Task: estimate the r2SCAN meta-GGA result for orthorhombic Mo₂C.
Answer: theoretical density 9.09 g/cm^3, decomposition energy (negative if stable) -27 meV/atom, atomization energy per atom 6.42 eV per atom and DOS at the Fermi level 0.52 per eV per atom
In the lab, it shows a density of 9.18 g/cm³ (orthorhombic, 298 K). In the lab, Mo2C (β, hexagonal, P63/mmc) shows a cohesive energy of 7.18 eV per atom (atomization energy from thermochemical data at 298 K).

Q: What does r2SCAN meta-GGA give for NbFe₃Ni₁₂ [P4/mmm]?
A: The theoretical density is 8.97 g/cm^3, the decomposition energy (negative if stable) is 23 meV/atom, the atomization energy per atom is 4.91 eV per atom and the DOS at the Fermi level is 0.56 per eV per atom.